Simulation summary

bare Mo(110), surface Mo atom (bonded to 10 Mo, and to O and Mo of the adsorbate; level with the adsorbate-free surface's top heavy atom) beside reacted MoOCl4 (split into ClMoO (on Mo) and 3 × Cl (on Mo)), coverage 0.89 per nm² by RPBE ΔSCF on r2SCAN+rVV10 geometries (remark: its lab check passed, but had no case like this; other products may be lower) => Mo 3d5/2 core-level binding energy relative to EF (calibrated against one experimental peak) 227.73 eV, Mo 3d5/2 binding energy shift relative to the substrate peak -0.16 eV